DFT results

Formula; Symmetry; Method; Result
double perovskite Ca2NiWO6; -; r²SCAN+U; "spin-spiral energy gain over the lowest collinear state 0.0 meV per magnetic atom; proportion of the spin-twist energy penalty cancelled by competing interactions 10 %; angular deviation δθ from collinearity for the nearest twisted spin pair in the magnetic spiral 0.00 degrees; spin-spiral rotation angle per unit length 0 ° per nm"
orthorhombic LaTiO3; Pnma; r²SCAN+U; "spin-spiral energy gain over the lowest collinear state 0.0 meV per magnetic atom; proportion of the spin-twist energy penalty cancelled by competing interactions 5 %; angular deviation δθ from collinearity for the nearest twisted spin pair in the magnetic spiral 0.00 degrees; spin-spiral rotation angle per unit length 0 ° per nm"
FeAlRh2O6; P-6m2; r²SCAN+U; "spin-spiral energy gain over the lowest collinear state 18.6 meV per magnetic atom; spin-spiral rotation angle per unit length 758 ° per nm; spin-spiral period length 2π/q 5 Å; angular deviation δθ from collinearity for the nearest twisted spin pair in the magnetic spiral 60 degrees"
Cu2CdO4; Fd-3m; r²SCAN+U; spin-spiral energy gain over the lowest collinear state 0.4 meV per magnetic atom
ScVO3; Pnma; r²SCAN+U; "spin-spiral energy gain over the lowest collinear state 0.0 meV per magnetic atom; spin-spiral rotation angle per unit length 0 ° per nm; angular deviation δθ from collinearity for the nearest twisted spin pair in the magnetic spiral 0.00 degrees; proportion of the spin-twist energy penalty cancelled by competing interactions 25 %"
SrMnO2; Cmc21; r2SCAN; "spin-spiral energy gain over the lowest collinear state 2.3 meV per magnetic atom; spin-spiral rotation angle per unit length 478 ° per nm; spin-spiral period length 2π/q 8 Å; angular deviation δθ from collinearity for the nearest twisted spin pair in the magnetic spiral 25 degrees"
La8Cu8MnO17; P3m1; r²SCAN+U; "spin-spiral energy gain over the lowest collinear state 2.1 meV per magnetic atom; spin-spiral rotation angle per unit length 628 ° per nm; spin-spiral period length 2π/q 6 Å; angular deviation δθ from collinearity for the nearest twisted spin pair in the magnetic spiral 60 degrees"
Fe3Ni13; P-6m2; r2SCAN; "spin-spiral energy gain over the lowest collinear state 0.0 meV per magnetic atom; proportion of the spin-twist energy penalty cancelled by competing interactions 0.00 %; angular deviation δθ from collinearity for the nearest twisted spin pair in the magnetic spiral 0.00 degrees; spin-spiral rotation angle per unit length 0 ° per nm"
Na2CuO2; Cmc21; r²SCAN+U; "spin-spiral energy gain over the lowest collinear state 0.7 meV per magnetic atom; spin-spiral rotation angle per unit length 259 ° per nm; spin-spiral period length 2π/q 14 Å; angular deviation δθ from collinearity for the nearest twisted spin pair in the magnetic spiral 75 degrees"
BiCuMnGeO6; Pnma; r²SCAN+U; spin-spiral energy gain over the lowest collinear state 0.2 meV per magnetic atom
Fe4Co; I4/mmm; r2SCAN; "spin-spiral energy gain over the lowest collinear state 0.0 meV per magnetic atom; proportion of the spin-twist energy penalty cancelled by competing interactions 35 %; angular deviation δθ from collinearity for the nearest twisted spin pair in the magnetic spiral 0.00 degrees; spin-spiral rotation angle per unit length 0 ° per nm"
CaMoO3; Pnma; r²SCAN+U; "spin-spiral energy gain over the lowest collinear state 0.0 meV per magnetic atom; proportion of the spin-twist energy penalty cancelled by competing interactions 5 %; angular deviation δθ from collinearity for the nearest twisted spin pair in the magnetic spiral 0.00 degrees; spin-spiral rotation angle per unit length 0 ° per nm"
La6Gd2O11; P-3m1; r2SCAN; "spin-spiral energy gain over the lowest collinear state 0.0 meV per magnetic atom; proportion of the spin-twist energy penalty cancelled by competing interactions 20 %; angular deviation δθ from collinearity for the nearest twisted spin pair in the magnetic spiral 0.00 degrees; spin-spiral rotation angle per unit length 0 ° per nm"
Sr2MnO3; Pca21; r2SCAN; "spin-spiral energy gain over the lowest collinear state 2.7 meV per magnetic atom; angular deviation δθ from collinearity for the nearest twisted spin pair in the magnetic spiral 71 degrees"
MgV2O3; Immm; r²SCAN+U; "spin-spiral energy gain over the lowest collinear state 5.9 meV per magnetic atom; spin-spiral period length 2π/q 11 Å; angular deviation δθ from collinearity for the nearest twisted spin pair in the magnetic spiral 82 degrees; spin-spiral rotation angle per unit length 322 ° per nm"